First-principles data

Experiment gives MgAl2O4 (cubic, Fd-3m) a formation enthalpy of -3.4245 eV/atom (298 K).
Task: estimate the r2SCAN result for MgAl2O4 (space group Cmcm).
Answer: E_form -3.2 eV/atom

In experiments on UB12 (Fm-3m), the formation enthalpy is -433.2 kJ/mol (298 K).
Task: estimate the MS-PBEl result for UB12 (space group Fm-3m) (remark: doubtful: it includes the strain energy of another functional's geometry).
Answer: E_form -0.3 eV/atom

Q: What does r2SCAN+D3(BJ) give for a sheet of Ga4Se3S (space group Pmc21) (1 layer)?
A: The E_form is -0.7 eV/atom.

Q: What does r2SCAN give for ScHfAg (space group Pnma, no. 62)?
A: The E_form is -0.1 eV/atom.